HSE06 run on Sr2Pb3GeSb3As (space group Cm) (remark: doubtful: it includes the strain energy of another functional's geometry) finished: energy of mixing from Sr2Ge4Sb3As and Sr2Pb4Sb3As in the Cm structure = 0.843 meV/atom